Simulation summary

According to r2SCAN+rVV10, a (010) slab of ScSbS3 (space group Pnma, orthorhombic) (atoms: as cut) has an ionization energy (IE) calculated with a semilocal XC functional of 5.24 eV and an electron affinity χ from a semilocal functional of 3.60 eV. According to r2SCAN+rVV10, a (110) slab of PrMnO4 (space group P21/c, monoclinic) (against: Si) (remark: about 0.4 eV more on a face of like energy; 4f levels left out) has an ionization energy (IE) calculated with a semilocal XC functional of 6.04 eV and an electron affinity χ from a semilocal functional of 4.68 eV. At the r2SCAN+rVV10 level, a (100) slab of Y3Si6N11 (space group P4bm, tetragonal) shows an ionization energy (IE) calculated with a semilocal XC functional of 5.20 eV and an electron affinity χ from a semilocal functional of 1.74 eV. According to r2SCAN+rVV10, a (011) slab of Ba2SiTe2S2 (space group P21/m, monoclinic) (remark: about 0.7 eV more on a face of like energy; the crystal distorts in a learned potential) has an ionization energy (IE) calculated with a semilocal XC functional of 4.41 eV and an electron affinity χ from a semilocal functional of 2.66 eV. According to r2SCAN+rVV10, a (01-12) slab of La2CoGaO6 (space group R-3, rhombohedral) (against: InP) (remark: a learned potential puts a cut that couldn't be used 0.40 J/m² lower) has an ionization energy (IE) calculated with a semilocal XC functional of 3.66 eV and an electron affinity χ from a semilocal functional of 2.14 eV. At the r2SCAN+rVV10 level, the (01-12) surface of Ca3Al2O6 (space group R-3m) (remark: a learned potential puts a cut that couldn't be used 0.11 J/m² lower; the crystal distorts in a learned potential) shows an ionization energy (IE) calculated with a semilocal XC functional of 4.06 eV and an electron affinity χ from a semilocal functional of 0.34 eV. According to r2SCAN+rVV10, a (001) slab of PbGeS2 (space group P21/m, monoclinic) (remark: about 1.3 eV more on a face of like energy) has an ionization energy (IE) calculated with a semilocal XC functional of 4.12 eV and an electron affinity χ from a semilocal functional of 2.89 eV. At the r2SCAN+rVV10 level, a (114) slab of AgAl3As2Te2 (space group P-4m2, tetragonal) shows an ionization energy (IE) calculated with a semilocal XC functional of 4.98 eV and an electron affinity χ from a semilocal functional of 3.86 eV. At the r2SCAN+rVV10 level, a (001) slab of KTaOCl4 (space group C2, monoclinic) shows an ionization energy (IE) calculated with a semilocal XC functional of 5.79 eV and an electron affinity χ from a semilocal functional of 2.42 eV. At the r2SCAN+rVV10 level, the (100) surface of BiScO4 (space group I41md) shows an ionization energy (IE) calculated with a semilocal XC functional of 7.76 eV and an electron affinity χ from a semilocal functional of 7.32 eV. According to r2SCAN+rVV10, a (01-12) slab of ilmenite cadmium metatitanate (against: CdTe) has an ionization energy (IE) calculated with a semilocal XC functional of 6.70 eV and an electron affinity χ from a semilocal functional of 3.22 eV. According to r2SCAN+rVV10, a (10-1) slab of CdZr(AsO4)2 (space group C2/m, monoclinic) (against: Si) (remark: about 1.4 eV less on a face of like energy) has an ionization energy (IE) calculated with a semilocal XC functional of 7.66 eV and an electron affinity χ from a semilocal functional of 4.14 eV. At the r2SCAN+rVV10 level, the (11-20) surface of Tl2PbCr2O8 (space group R-3m) (against: GaAs) (remark: the crystal distorts in a learned potential) shows an ionization energy (IE) calculated with a semilocal XC functional of 7.08 eV and an electron affinity χ from a semilocal functional of 4.94 eV. According to r2SCAN+rVV10, a (110) slab of CdZn3Se4 (space group I-42m, tetragonal) has an ionization energy (IE) calculated with a semilocal XC functional of 5.95 eV and an electron affinity χ from a semilocal functional of 4.37 eV. At the r2SCAN+rVV10 level, a (100) slab of SnBrF (space group P4/nmm, tetragonal) (atoms: as cut) shows an ionization energy (IE) calculated with a semilocal XC functional of 6.10 eV and an electron affinity χ from a semilocal functional of 3.91 eV. At the r2SCAN+rVV10 level, a (100) slab of ZnBeGe2N4 (space group Pc, monoclinic) (against: water) (remark: from the mean of two faces 0.6 eV apart) shows an ionization energy (IE) calculated with a semilocal XC functional of 6.29 eV and an electron affinity χ from a semilocal functional of 3.23 eV. According to r2SCAN+rVV10, a (110) slab of Na2AgSb (space group Cmcm, orthorhombic) (against: InP) has an ionization energy (IE) calculated with a semilocal XC functional of 3.47 eV and an electron affinity χ from a semilocal functional of 2.64 eV. At the r2SCAN+rVV10 level, a (100) slab of zinc aluminate spinel shows an ionization energy (IE) calculated with a semilocal XC functional of 6.56 eV and an electron affinity χ from a semilocal functional of 1.79 eV. According to r2SCAN, the (10-1) surface of Sr2SiS4 (space group P21/m) (atoms: as cut) has an ionization energy (IE) calculated with a semilocal XC functional of 4.07 eV and an electron affinity χ from a semilocal functional of 0.66 eV. According to r2SCAN+rVV10, the (111) surface of Cu2ZnSiTe2Se2 (space group P1) (remark: from the mean of two faces 0.5 eV apart; a learned potential puts a cut that couldn't be used 0.12 J/m² lower) has an ionization energy (IE) calculated with a semilocal XC functional of 5.49 eV and an electron affinity χ from a semilocal functional of 4.27 eV. According to r2SCAN+rVV10, a (411) slab of CdAs2 (cadmium diarsenide) (space group I4122, tetragonal) has an ionization energy (IE) calculated with a semilocal XC functional of 5.13 eV and an electron affinity χ from a semilocal functional of 4.51 eV. According to r2SCAN+rVV10, the (010) surface of RbCuThTe3 (space group Cmcm) (against: InP) has an ionization energy (IE) calculated with a semilocal XC functional of 3.08 eV and an electron affinity χ from a semilocal functional of 1.76 eV. According to r2SCAN+rVV10, a (11-20) slab of rhombohedral tetraaluminium tricarbide has an ionization energy (IE) calculated with a semilocal XC functional of 4.73 eV and an electron affinity χ from a semilocal functional of 3.07 eV. At the r2SCAN+rVV10 level, the (210) surface of Cu2HgSiTe2Se2 (space group C2) shows an ionization energy (IE) calculated with a semilocal XC functional of 4.92 eV and an electron affinity χ from a semilocal functional of 4.69 eV.